First-principles data

Q: What does r²SCAN on HSE06 geometries give for C_{O}–C_{O} in sapphire (Al2O3) (charge -1, spin 1/2, about C1 symmetry, nucleus: O with 4 Al at 1.83 to 2.10 Å, 3.56 Å from the atom with the most spin)?
A: The integrated spin magnetization in the atom's Voronoi volume is 0.013 electrons.

Q: What does r²SCAN on HSE06 geometries give for Ag_{Mg} in magnesium oxide MgO (charge +2, spin 1/2, about D4h symmetry, nucleus: Ag with 6 O at 2.02 to 2.17 Å, part of the defect and with the most spin)?
A: The integrated spin magnetization in the atom's Voronoi volume is 0.320 electrons.

Task: estimate the hybrid DFT (HSE06) result for Bi_{Si} in sinoite (Si2N2O) (charge 0, spin 1/2, about C1 symmetry, nucleus: Si with 1 O at 1.63 Å and 3 N at 1.68 to 1.72 Å, 4.67 Å from the atom with the most spin).
Answer: integrated spin magnetization in the atom's Voronoi volume 0.003 electrons, s-projected spin magnetization within the atom's PAW sphere -0.001 electrons, atomic p spin population ρp (PAW sphere) -0.001 electrons and d-orbital spin population in the atom's PAW sphere 0.003 electrons

Q: What does hybrid DFT (HSE06) give for Cu_{Si} in zinc blende SiC (3C polytype, charge -2, spin 1/2, about C1 symmetry, nucleus: Cu with 4 C at 2.01 to 2.04 Å, part of the defect and with the most spin)?
A: The integrated spin magnetization in the atom's Voronoi volume is 0.477 electrons, the atomic p spin population ρp (PAW sphere) is 0.025 electrons and the d-orbital spin population in the atom's PAW sphere is 0.417 electrons.

Task: estimate the hybrid DFT (HSE06) result for Sb on Sn's site next to a vacancy of Sn in rutile SnO2 (P42/mnm) (charge -2, spin 1/2, about C1 symmetry, nucleus: Sn with 6 O at 1.94 to 2.10 Å, 4.73 Å from the atom with the most spin) (remark: not fully relaxed).
Answer: integrated spin magnetization in the atom's Voronoi volume 0.000 electrons

Task: estimate the r²SCAN on HSE06 geometries result for C_{O}–Cu_{i} in monoclinic HfO2 (P21/c) (charge 0, spin 1/2, on the O site with 4 Hf at a mean 2.20 Å, about C1 symmetry, nucleus: Cu with 1 C at 1.87 Å, 2 O at 1.91 to 1.98 Å and 3 Hf at 2.59 to 2.72 Å, part of the defect, 1.87 Å from the atom with the most spin).
Answer: integrated spin magnetization in the atom's Voronoi volume 0.117 electrons

Task: estimate the r²SCAN on HSE06 geometries result for Va_{C}–Va_{C} in cubic diamond (C) (charge -1, spin 1/2, about Cs symmetry, nucleus: C with 4 C at 1.54 to 1.55 Å, 5.3 Å from the atom with the most spin, mean of 2 alike) (remark: may be spin-contaminated).
Answer: integrated spin magnetization in the atom's Voronoi volume -0.031 electrons

Task: estimate the PBEsol on HSE06 geometries result for Li_{Ga}–Ti_{Ga} in β-Ga2O3 (C2/m) (charge 0, spin 1/2, on the Ga site with 4 O at a mean 1.84 Å and the Ga site with 6 O at a mean 2.00 Å, about C1 symmetry, nucleus: Ga with 4 O at 1.83 to 1.86 Å, 3.31 Å from the atom with the most spin).
Answer: integrated spin magnetization in the atom's Voronoi volume -0.001 electrons

Task: estimate the r²SCAN on HSE06 geometries result for C_{O}–W_{Hf} in ordered Hf0.5Zr0.5O2 (Pc) (polar orthorhombic phase, Hf and Zr in alternate (001) planes, charge -1, spin 1/2, on the O site with 1 Hf and 2 Zr at a mean 2.11 Å, about C1 symmetry, nucleus: Hf with 7 O at 2.03 to 2.28 Å, 3.75 Å from the atom with the most spin).
Answer: integrated spin magnetization in the atom's Voronoi volume 0.003 electrons

Q: What does PBEsol on HSE06 geometries give for Cu_{Ge} in rutile GeO2 (P42/mnm) (charge 0, spin 3/2, about Cs symmetry, nucleus: Cu with 6 O at 1.90 to 1.98 Å, part of the defect and with the most spin) (remark: not a gapped ground state in this method)?
A: The integrated spin magnetization in the atom's Voronoi volume is 0.977 electrons.

Task: estimate the DD-PBE0 on HSE06 geometries result for Pt_{Al} in aluminum nitride AlN (charge 0, spin 3/2, about C3v symmetry, nucleus: Pt with 4 N at 2.09 to 2.10 Å, part of the defect and with the most spin).
Answer: integrated spin magnetization in the atom's Voronoi volume 1.519 electrons

Q: What does DD-PBE0 on HSE06 geometries give for Mo_{Ti} in rutile TiO2 (P42/mnm) (charge 0, spin 1, about C2h symmetry, nucleus: Mo with 6 O at 1.97 to 2.05 Å, part of the defect and with the most spin)?
A: The integrated spin magnetization in the atom's Voronoi volume is 1.422 electrons.

Task: estimate the PBEsol on HSE06 geometries result for N_{Ge}–Va_{Ge} in Ge (at the measured lattice, charge 0, spin 1/2, about Cs symmetry, nucleus: Ge with 4 Ge at 2.45 to 2.47 Å, 2.47 Å from the atom with the most spin, mean of 2 alike) (remark: probably depends on the cell's size; sensitive to the k-mesh).
Answer: integrated spin magnetization in the atom's Voronoi volume 0.038 electrons

Task: estimate the hybrid DFT (HSE06) result for Ga on P's site in zinc-blende GaP (F-43m) (charge -1, spin 1/2, about Cs symmetry, nucleus: Ga with 4 Ga at 2.35 to 2.52 Å, part of the defect and with the most spin).
Answer: integrated spin magnetization in the atom's Voronoi volume 0.264 electrons, s-projected spin magnetization within the atom's PAW sphere 0.001 electrons, atomic p spin population ρp (PAW sphere) 0.225 electrons and d-orbital spin population in the atom's PAW sphere 0.014 electrons

Task: estimate the r²SCAN on HSE06 geometries result for Pt on Si's site next to S on Si's site in diamond cubic Si (Fd-3m) (charge -1, spin 1/2, about Cs symmetry, nucleus: Pt with 4 Si at 2.35 to 2.79 Å and 1 S at 2.40 Å, part of the defect and with the most spin) (remark: this charge is never the stable one).
Answer: integrated spin magnetization in the atom's Voronoi volume 0.217 electrons

Q: What does r²SCAN on HSE06 geometries give for C on O's site next to interstitial K in α-quartz SiO2 (P3221) (charge +1, spin 1, about C1 symmetry, nucleus: Si with 3 O at 1.59 to 1.63 Å and 1 C at 1.82 Å, 1.82 Å from the atom with the most spin)?
A: The integrated spin magnetization in the atom's Voronoi volume is 0.026 electrons.

Task: estimate the hybrid DFT (HSE06) result for B_{Si}–Ti_{Si} in β-Si3N4 (P63/m) (charge 0, spin 1/2, about Cs symmetry, nucleus: Si with 4 N at 1.70 to 1.78 Å, 1.78 Å from the atom with the most spin).
Answer: integrated spin magnetization in the atom's Voronoi volume 0.005 electrons, s-projected spin magnetization within the atom's PAW sphere -0.003 electrons, atomic p spin population ρp (PAW sphere) -0.006 electrons and d-orbital spin population in the atom's PAW sphere 0.006 electrons

Task: estimate the hybrid DFT (HSE06) result for Pt_{Zr} in monoclinic ZrO2 (P21/c) (charge -3, spin 1/2, about C1 symmetry, nucleus: Zr with 7 O at 2.08 to 2.31 Å and 1 Pt at 2.79 Å, 2.79 Å from the atom with the most spin) (remark: this charge is never the stable one).
Answer: integrated spin magnetization in the atom's Voronoi volume 0.006 electrons and d-orbital spin population in the atom's PAW sphere 0.004 electrons

Q: What does PBEsol on HSE06 geometries give for Co_{Ga} in gallium arsenide GaAs (charge -1, spin 3/2, about Td symmetry, nucleus: Ga with 4 As at 2.43 to 2.46 Å, 3.98 Å from the atom with the most spin, mean of 12 alike)?
A: The integrated spin magnetization in the atom's Voronoi volume is 0.015 electrons.

Task: estimate the DD-PBE0 on HSE06 geometries result for Ag_{Zn}–Mg_{Zn} in zinc oxide ZnO (charge 0, spin 1/2, about C1 symmetry, nucleus: Ag with 4 O at 2.08 to 2.29 Å, part of the defect and with the most spin).
Answer: integrated spin magnetization in the atom's Voronoi volume 0.443 electrons

Q: What does PBEsol on HSE06 geometries give for Zn_{Si} in zinc blende Si0.5Ge0.5 (F-43m) (an ordered alloy, charge 0, spin 1, about C3v symmetry, nucleus: Ge with 1 Zn at 2.37 Å and 3 Si at 2.39 Å, 3.99 Å from the atom with the most spin) (remark: probably depends on the cell's size)?
A: The integrated spin magnetization in the atom's Voronoi volume is 0.017 electrons.

Q: What does r²SCAN on HSE06 geometries give for Pd on In's site in bixbyite In2O3 (Ia-3) (charge 0, spin 1/2, on the In site with 6 O at a mean 2.18 Å, about Ci symmetry, nucleus: Pd with 6 O at 2.06 to 2.27 Å, part of the defect and with the most spin)?
A: The integrated spin magnetization in the atom's Voronoi volume is 0.627 electrons.

Q: What does PBEsol on HSE06 geometries give for In_{P} in indium phosphide InP (charge -1, spin 1/2, about Cs symmetry, nucleus: P with 4 In at 2.54 to 2.57 Å, 4.32 Å from the atom with the most spin)?
A: The integrated spin magnetization in the atom's Voronoi volume is 0.036 electrons.